{"formula": "Li2MgGeS2Se2", "sg": "C2", "xc": "HSE06", "remark": "doubtful: it includes the strain energy of another functional's geometry", "formation energy from the elements [eV per atom]": -1.08}
{"formula": "CdY2SiO6", "sg": "R-3", "xc": "PBEsol", "formation energy from the elements [eV per atom]": -2.82}
{"formula": "TiSnS4", "sg": "P3m1", "xc": "r2SCAN+D3(BJ)", "formation energy from the elements [eV per atom]": -1.06}
{"formula": "Hf2RhAu3", "sg": "P4mm", "xc": "LAK", "remark": "doubtful: it includes the strain energy of another functional's geometry", "formation energy from the elements [eV per atom]": -0.63}
{"formula": "Zn2AlNO2", "sg": "Cmc21", "xc": "r2SCAN", "formation energy from the elements [eV per atom]": -1.69}
{"formula": "K2NiF4-type Ca2SiO4", "xc": "TM", "formation energy from the elements [eV per atom]": -3.07, "experiment": "Ca2SiO4 (β (larnite), P21/c): formation enthalpy = -2255 kJ/mol (298.15 K)"}
{"formula": "ZnGePAs", "sg": "R3m", "xc": "PET-OMAD-S (machine-learned potential)", "formation energy from the elements [eV per atom]": -0.14}
{"formula": "RbCdIrH6", "sg": "F-43m", "xc": "BLYP+D3(BJ)+SOC", "formation energy from the elements [eV per atom]": -0.05}
{"formula": "BeHg3TeS3", "sg": "R3m", "xc": "r2SCAN", "formation energy from the elements [eV per atom]": -0.37}
{"formula": "NaSrAlH6", "sg": "F-43m", "xc": "r2SCAN+D4", "formation energy from the elements [eV per atom]": -0.41}
{"formula": "Zr3CuAl3Si2", "sg": "P-62m", "xc": "r2SCAN", "formation energy from the elements [eV per atom]": -0.68}
{"formula": "TiNbRu2", "sg": "Fm-3m", "xc": "PET-OMAD-S (machine-learned potential)", "formation energy from the elements [eV per atom]": -0.46}
{"formula": "YInGa2N4", "sg": "I-4", "xc": "optB88-vdW", "formation energy from the elements [eV per atom]": -0.70}
{"formula": "FeHfF6", "sg": "R-3m", "xc": "r2SCAN", "formation energy from the elements [eV per atom]": -3.38}
{"formula": "MgTiIrTl", "sg": "F-43m", "xc": "PET-OMAD-S (machine-learned potential)", "formation energy from the elements [eV per atom]": -0.15}
{"formula": "HfMoSi4C6", "sg": "Pmm2", "xc": "LDA", "remark": "doubtful: it includes the strain energy of another functional's geometry", "formation energy from the elements [eV per atom]": -0.03}
{"formula": "RhCu2Al3", "sg": "Cmmm", "xc": "MACE-MPA-0 (machine-learned potential)", "formation energy from the elements [eV per atom]": -0.52}
{"formula": "RbAlPH", "sg": "P63mc", "xc": "PBEsol", "formation energy from the elements [eV per atom]": -0.47}
{"formula": "Ge2N2O", "sg": "Cc", "xc": "r2SCAN+D3(BJ)-ATM", "formation energy from the elements [eV per atom]": -0.65}
{"formula": "Ba3CaRu2O9", "sg": "P-3m1", "xc": "SCAN", "remark": "doubtful: it includes the strain energy of another functional's geometry", "formation energy from the elements [eV per atom]": -2.37}
{"formula": "HfTiMoPd", "sg": "F-43m", "xc": "MS1", "formation energy from the elements [eV per atom]": -0.46}
{"formula": "Sc3FeO", "sg": "Pm-3m", "xc": "SOGGA11", "formation energy from the elements [eV per atom]": -1.03}
{"formula": "YRh2Sn", "sg": "I4/mmm", "xc": "RPA@r2SCAN", "formation energy from the elements [eV per atom]": -0.84}
{"formula": "InGaBSb3", "sg": "Imm2", "xc": "r2SCAN", "formation energy from the elements [eV per atom]": 0.14}